{"formula": "IrCrTiHf", "sg": "I4/mmm", "xc": "DFT-LDA", "remark": "doubtful: it includes the strain energy of another functional's geometry", "E_f [eV per atom]": -0.46}
{"formula": "BiNa2Rb4As", "sg": "C2/m", "xc": "DFT (r2SCAN)", "E_f [eV per atom]": -0.48}
{"formula": "Cu4Zn2SnGeSeS3Te4", "sg": "Cm", "xc": "DFT (PBEsol)", "E_f [eV per atom]": -0.25}
{"formula": "BiMoTi4", "sg": "C2/m", "xc": "DFT (r2SCAN)", "E_f [eV per atom]": -0.14}